N2O5Zr4 (P1, #1) by r²SCAN -> elastic constant (C44) 112 GPa, elastic constant (C55) 134 GPa, elastic constant (C66) 133 GPa, elastic constant (C14) -2.9 GPa, elastic constant (C15) -3.0 GPa, elastic constant (C16) -1.1 GPa
CuNiRh6 (C2/m, #12) by r²SCAN -> elastic constant (C11) 418 GPa, elastic constant (C12) 195 GPa, elastic constant (C13) 148 GPa, elastic constant (C22) 366 GPa, elastic constant (C23) 201 GPa, elastic constant (C33) 411 GPa
Ir2SbY5 (I4/mcm, #140) by r²SCAN -> elastic constant (C11) 107 GPa, elastic constant (C12) 62.5 GPa, elastic constant (C13) 55.8 GPa, elastic constant (C33) 75.1 GPa, elastic constant (C44) 31.4 GPa, elastic constant (C66) 26.0 GPa
CrP3O9 (C2/c) by r2SCAN+U -> elastic constant (C44) 47.3 GPa, elastic constant (C55) 67.7 GPa, elastic constant (C66) 72.6 GPa, elastic constant (C15) -16.5 GPa, elastic constant (C25) 13.1 GPa, elastic constant (C35) 10.6 GPa
GaSe2Te3Y6 (C2/m, #12) by r2SCAN+rVV10 -> elastic constant (C46) 22.0 GPa
ErPtGa (Pnma) by r²SCAN -> elastic constant (C44) 60.6 GPa, elastic constant (C55) 16.9 GPa, elastic constant (C66) 29.8 GPa
selenium disulfide (SeS2) (C2, #5) by r2SCAN+rVV10 -> elastic constant (C44) 8.7 GPa, elastic constant (C55) 23.8 GPa, elastic constant (C66) 3.4 GPa, elastic constant (C15) -10.0 GPa, elastic constant (C25) 2.2 GPa, elastic constant (C35) -32.8 GPa
Ca5FeSi6O18 (P-1) by r2SCAN+U -> elastic constant (C45) -0.6 GPa, elastic constant (C46) 0.2 GPa, elastic constant (C56) 1.2 GPa
AlPSe2S2 (P1) by r2SCAN+rVV10 -> elastic constant (C45) -0.1 GPa, elastic constant (C46) -1.0 GPa, elastic constant (C56) 2.3 GPa
Al2Co3IrMn2 (P-4m2, #115) by r²SCAN -> elastic constant (C11) 388 GPa, elastic constant (C12) 61.7 GPa, elastic constant (C13) 155 GPa, elastic constant (C33) 304 GPa, elastic constant (C44) 162 GPa, elastic constant (C66) 73.5 GPa
BaO11P2Ta2 (R-3m, #166) by r²SCAN -> elastic constant (C11) 215 GPa, elastic constant (C12) 77.1 GPa, elastic constant (C13) 42.8 GPa, elastic constant (C33) 102 GPa, elastic constant (C44) 51.1 GPa, elastic constant (C14) 18.3 GPa
CaGaPtSn (Cmc21, #36) by r²SCAN -> elastic constant (C11) 161 GPa, elastic constant (C12) 49.7 GPa, elastic constant (C13) 86.7 GPa, elastic constant (C22) 107 GPa, elastic constant (C23) 29.9 GPa, elastic constant (C33) 111 GPa
S2TlY (R-3m, #166) by r2SCAN+rVV10 -> elastic constant (C11) 96.4 GPa, elastic constant (C12) 27.4 GPa, elastic constant (C13) 33.6 GPa, elastic constant (C33) 91.2 GPa, elastic constant (C44) 30.5 GPa, elastic constant (C14) 11.5 GPa
GaIrSr3 (Pmmn, #59) by r²SCAN -> elastic constant (C44) 1.9 GPa, elastic constant (C55) 21.9 GPa, elastic constant (C66) 29.5 GPa
Cu2HgSe2SiTe2 (Fmm2, #42) by r2SCAN+rVV10 -> elastic constant (C11) 92.7 GPa, elastic constant (C12) 31.6 GPa, elastic constant (C13) 53.3 GPa, elastic constant (C22) 109 GPa, elastic constant (C23) 50.8 GPa, elastic constant (C33) 77.1 GPa
CuHfNiSi2 (I-4m2, #119) by r²SCAN -> elastic constant (C11) 264 GPa, elastic constant (C12) 118 GPa, elastic constant (C13) 136 GPa, elastic constant (C33) 290 GPa, elastic constant (C44) 104 GPa, elastic constant (C66) 103 GPa
MnSeTe4Zn4 (I-4, #82) by r2SCAN+rVV10 -> elastic constant (C16) 7.7 GPa
C16H10FNOS (P-1, #2) by r2SCAN+rVV10 -> elastic constant (C45) 0.1 GPa, elastic constant (C46) -1.6 GPa, elastic constant (C56) -0.6 GPa
C20H22N4O6 (P-1, #2) by r2SCAN+rVV10 -> elastic constant (C11) 14.4 GPa, elastic constant (C12) 10.7 GPa, elastic constant (C13) 12.0 GPa, elastic constant (C22) 26.3 GPa, elastic constant (C23) 9.2 GPa, elastic constant (C33) 24.2 GPa
K4U5O15(TeO3)2 (P-1) by r²SCAN -> elastic constant (C44) 32.6 GPa, elastic constant (C55) 29.3 GPa, elastic constant (C66) 29.0 GPa, elastic constant (C14) 8.4 GPa, elastic constant (C15) 10.3 GPa, elastic constant (C16) -1.9 GPa
AgBr3GaI (P1, #1) by r2SCAN+rVV10 -> elastic constant (C44) 7.6 GPa, elastic constant (C55) 8.7 GPa, elastic constant (C66) 5.3 GPa, elastic constant (C14) 0.0 GPa, elastic constant (C15) -1.4 GPa, elastic constant (C16) -1.8 GPa
scandium fluoride (ScF3) (P6/mmm, #191) by r²SCAN -> elastic constant (C11) 138 GPa, elastic constant (C12) 46.0 GPa, elastic constant (C13) 12.9 GPa, elastic constant (C33) 237 GPa, elastic constant (C44) 16.2 GPa
AcCeO2Sb (I4mm, #107) by r²SCAN -> elastic constant (C11) 107 GPa, elastic constant (C12) 62.1 GPa, elastic constant (C13) 26.9 GPa, elastic constant (C33) 82.8 GPa, elastic constant (C44) 24.5 GPa, elastic constant (C66) 47.8 GPa
Co3Se2Sn2 (R-3m, #166) by r²SCAN -> elastic constant (C11) 157 GPa, elastic constant (C12) 73.8 GPa, elastic constant (C13) 64.7 GPa, elastic constant (C33) 208 GPa, elastic constant (C44) 62.2 GPa, elastic constant (C14) -9.0 GPa